monoclinic F1 N5 Y6 in C2/m, -1% equibiaxial strain in (001)
functional: r2SCAN
cell volume per atom: 14 Å³ per atom

trigonal diiron silicide in P-3m1, -1.6% uniaxial strain parallel to [0001]
functional: LDA
cell volume per atom: 10 Å³ per atom